First-principles data

Crystal & Space group & Functional & Hydrostatic piezoelectric coefficient [pC/N] & Least principal strain coefficient in a field along the polar axis [pC/N] & Largest piezoelectric shear coefficient [pC/N] & Largest coupling of a shear thickness vibration [%] \\
\hline
Zn₂ZrTiN₄ & No. 26 & DFT-r2SCAN & 4.3 & -8.2 & 21.3 & 11.3 \\